Compound; Space group; Case; Functional; Remark; Result
TiCuSi; I4/mmm; -; r2SCAN meta-GGA; -; "density 5.63 g/cm³; energy above competing phases 8 meV/atom; cohesive energy 4.98 eV/atom; states at Fermi level 0.33 per eV per atom"
Ba2Au12Ge7(0001); P-3; -; r2SCAN meta-GGA; -; surface energy 0.60 J/m2
Gd2GaHf3N3; Cmcm; -; r2SCAN meta-GGA; -; "shear modulus 110 GPa; Young's modulus 268 GPa"
Sr6LaCuNi4Te4O24; P-1; -; r2SCAN+U; -; calculated band gap 0.65 eV
Ru3Nb5O16; P-421m; (101) surface; r2SCAN meta-GGA; -; surface energy 1.46 J/m2
LiZn6Mo16TcO56; P1; -; r2SCAN meta-GGA; the magnetic order is undecided; largest atomic moment 2.10 μB
pyrochlore yttrium hafnate; Fd-3m; -; HSE06 hybrid DFT; -; "calculated least direct gap 4.80 eV; calculated band gap with spin-orbit coupling 4.72 eV"
SrIn2S4; I422; Cd on In's site; r2SCAN+rVV10, against HSE06's band edges; -; "defect's donor level, below the conduction-band bottom 2.32 eV; defect's acceptor level, above the valence-band top 0.93 eV; defect's deepest level, from the nearer band edge 0.93 eV; peak energy of the acceptor's emission 1.87 eV; defect's classical barrier to capture 1.44 eV"